Calculated properties

α-titanium in P6$_3$/mmc, W–vacancy pair, at the global minimum of its migration energy profile by PBEsol (remark: a rival form or path lies close; this method missed its lab check) → minimum principal component of the elastic dipole tensor (positive = expansive) -9.4 eV, intermediate principal elastic dipole component (sign convention: positive = expansive) -7.4 eV, highest principal component of the elastic dipole tensor, P$_{max}$ (positive for expansion of the host) -3.2 eV
rutile GeO2 in P42/mnm, Ga on Ge's site, in its lowest form at each charge by HSEsol (remark: the supercell may bias an open shell's anisotropy; not checked against measurements) → P$_{min}$ (q = 0), lowest principal value of the elastic dipole tensor P$_{ij}$ (P > 0 for expansion) 4.5 eV, middle principal value of the elastic dipole tensor P$_{ij}$ at q = 0 (positive = expands the crystal) 6.9 eV, largest principal value of the elastic dipole tensor in charge state 0 (positive for lattice expansion) 7.5 eV
IGZO in P2/m, Fe at an interstitial site, cation-ordered cell, lowest-energy image of the migration path by HSE06 (remark: a rival form or path lies close; the supercell may bias an open shell's anisotropy; not checked against measurements) → P$_{min}$ (q = +2, E$_F$ at VBM), lowest principal value of the elastic dipole tensor P$_{ij}$ (P > 0 for expansion) 10.8 eV, elastic dipole tensor, middle principal component, q = +2, E$_F$ at VBM, positive if the defect expands the lattice 14.6 eV, P$_1$ in the +2 charge state for E$_F$ = E$_v$ (elastic dipole principal values ordered P$_1$ ≥ P$_2$ ≥ P$_3$, positive for dilatation of the crystal) 33.5 eV
orthorhombic nickel monosilicide in Pnma, Ni vacancy by PBEsol (remark: not checked against measurements) → minimum principal component of the elastic dipole tensor (positive = expansive) -6.4 eV, intermediate principal elastic dipole component (sign convention: positive = expansive) -5.2 eV, highest principal component of the elastic dipole tensor, P$_{max}$ (positive for expansion of the host) -4.5 eV
zincblende SiGe in F$\bar{4}$3m, Sn at an interstitial site, ordered alloy, lowest-energy configuration along the migration path by HSE06 (remark: a rival form or path lies close; not checked against measurements) → P$_{min}$ (q = 0), lowest principal value of the elastic dipole tensor P$_{ij}$ (P > 0 for expansion) 10.8 eV, middle principal value of the elastic dipole tensor P$_{ij}$ at q = 0 (positive = expands the crystal) 13.1 eV, largest principal value of the elastic dipole tensor in charge state 0 (positive for lattice expansion) 20.7 eV
aluminum nitride, B at the Al position next to the N vacancy, minimum-energy configuration at every charge state by DD-r2SCAN (remark: not checked against measurements) → P$_{min}$ (q = +1, E$_F$ at VBM), lowest principal value of the elastic dipole tensor P$_{ij}$ (P > 0 for expansion) -20.0 eV, elastic dipole tensor, middle principal component, q = +1, E$_F$ at VBM, positive if the defect expands the lattice -13.1 eV, P$_1$ in the +1 charge state for E$_F$ = E$_v$ (elastic dipole principal values ordered P$_1$ ≥ P$_2$ ≥ P$_3$, positive for dilatation of the crystal) -1.9 eV
4H-SiC in P63mc, Be on C's site, in its lowest form at each charge by DD-r2SCAN (remark: the same atoms are lower as another defect; not checked against measurements) → P$_{min}$ (q = -2, E$_F$ at VBM), lowest principal value of the elastic dipole tensor P$_{ij}$ (P > 0 for expansion) 13.4 eV, elastic dipole tensor, middle principal component, q = -2, E$_F$ at VBM, positive if the defect expands the lattice 13.4 eV, P$_1$ in the -2 charge state for E$_F$ = E$_v$ (elastic dipole principal values ordered P$_1$ ≥ P$_2$ ≥ P$_3$, positive for dilatation of the crystal) 21.3 eV
gallium(III) nitride, Mg at the Ga position next to the Ga vacancy, at the global minimum of its migration energy profile by PBEsol (remark: the pair may not be bound; a rival form or path lies close; not checked against measurements) → P$_{min}$ (q = -4, E$_F$ at VBM), lowest principal value of the elastic dipole tensor P$_{ij}$ (P > 0 for expansion) 6.9 eV, elastic dipole tensor, middle principal component, q = -4, E$_F$ at VBM, positive if the defect expands the lattice 7.2 eV, P$_1$ in the -4 charge state for E$_F$ = E$_v$ (elastic dipole principal values ordered P$_1$ ≥ P$_2$ ≥ P$_3$, positive for dilatation of the crystal) 15.7 eV
monoclinic ZrO2 in P21/c, F on O's site next to a vacancy of O, in the lowest form on its migration path by r²SCAN (remark: the pair may not be bound; a rival form or path lies close; not checked against measurements) → P$_{min}$ (q = +3, E$_F$ at VBM), lowest principal value of the elastic dipole tensor P$_{ij}$ (P > 0 for expansion) -8.2 eV, elastic dipole tensor, middle principal component, q = +3, E$_F$ at VBM, positive if the defect expands the lattice 2.8 eV, P$_1$ in the +3 charge state for E$_F$ = E$_v$ (elastic dipole principal values ordered P$_1$ ≥ P$_2$ ≥ P$_3$, positive for dilatation of the crystal) 7.6 eV
hafnon (hafnium orthosilicate), P at the Si position next to the O vacancy, minimum-energy configuration at every charge state by HSE06 (remark: not checked against measurements) → P$_{min}$ (q = -3, E$_F$ at VBM), lowest principal value of the elastic dipole tensor P$_{ij}$ (P > 0 for expansion) 0.4 eV, elastic dipole tensor, middle principal component, q = -3, E$_F$ at VBM, positive if the defect expands the lattice 15.1 eV, P$_1$ in the -3 charge state for E$_F$ = E$_v$ (elastic dipole principal values ordered P$_1$ ≥ P$_2$ ≥ P$_3$, positive for dilatation of the crystal) 24.7 eV
alpha-quartz silicon dioxide in P3$_2$21, Cd at the Si position, minimum-energy configuration at every charge state by DD-r2SCAN (remark: a doubtful state; depends on the cell's size; not checked against measurements) → P$_{min}$ (q = 0), lowest principal value of the elastic dipole tensor P$_{ij}$ (P > 0 for expansion) -18.4 eV, middle principal value of the elastic dipole tensor P$_{ij}$ at q = 0 (positive = expands the crystal) 1.3 eV, largest principal value of the elastic dipole tensor in charge state 0 (positive for lattice expansion) 16.7 eV
CuAu-type InGaAs$_2$, Ru at the Ga position, alloy with ordered site occupancies, energetically preferred defect structure taken separately for each charge by DD-r2SCAN (remark: not checked against measurements) → P$_{min}$ (q = +1, E$_F$ at VBM), lowest principal value of the elastic dipole tensor P$_{ij}$ (P > 0 for expansion) -2.8 eV, elastic dipole tensor, middle principal component, q = +1, E$_F$ at VBM, positive if the defect expands the lattice -0.5 eV, P$_1$ in the +1 charge state for E$_F$ = E$_v$ (elastic dipole principal values ordered P$_1$ ≥ P$_2$ ≥ P$_3$, positive for dilatation of the crystal) -0.5 eV